According to PBE, RhPS (Pmn2_1) has a mean atomic volume of 16 A^3/atom.